Calculated properties

We ran r2SCAN on a (110) film of NaLaO2 (about 8 Å thick, with Dy for the outermost La) and found that its maximum site-projected spin moment is 4.841 Bohr magnetons.
When the (0001) surface of α-quartz SiO2 (P3221) (9.2 Å film) is calculated with MACE-MPA-0+D3(BJ) (machine-learned potential), the surface energy σ is 2.40 J/m2. Measurements on SiO2 (quartz, P3121) find a mean surface energy of 0.78 J/m² (powder).
When a 2D slab of RuFeBr6 (R3) (N = 2 layers) is calculated with rev-vdW-DF2, the net magnetic moment μ is 0.62 Bohr magnetons per atom.
When the neutral Ge_i defect in wurtzite GeC (P6_3mc) (48-atom simulation cell) is calculated with PBE, the calculated widest DOS gap near the Fermi level E_F is 1.034 eV and the calculated HOMO-LUMO gap is 0.083 eV.
We ran MEAM (force field) on the hexagonal close-packed Ni(0001) surface (film thickness 6.1 Å) and found that its surface energy σ is 1.60 J/m2. Measurements on Ni (Fm-3m) find a mean surface energy of 2.28 J/m².
We ran PBEsol on the Ag_Cu defect in AlCu (R-3m) (substituted fraction x = 1/16) and found that its energy of substitution is 0.23 eV.
We ran PBEsol on the neutral V_Ti defect in TiAl3 (Cmmm) (36-atom simulation cell) and found that its DOS near E_F (about ±0.4 eV) is 0.536 states/eV per atom.
We ran SevenNet-0 (machine-learned potential) on the ZrSiO4(110) surface (I4_1/amd) (film thickness 4.7 Å) and found that its surface energy σ is 1.12 J/m2.
We ran LDA on ScVSn2 (Pmn2_1) and found that its net magnetic moment μ is 0.33 Bohr magnetons per atom.
We ran HSE06 on the I_S defect (site 1 of 2) in ordered ZnS0.8Te0.2 (I-4m2) (25% I substitution) and found that its calculated widest DOS gap near the Fermi level E_F is 0.868 eV and its calculated HOMO-LUMO gap is 0.000 eV.
We ran PBE+D2 on the (111) surface of C (Fd-3m) (4.1 Å film, hydrogen-capped) and found that its ionization potential is 4.06 eV.
We ran r2SCAN on a (100)-oriented film of TiGa3 (approx. thickness 8 Å, Ge instead of the outermost Ga) and found that its work function is 4.34 eV.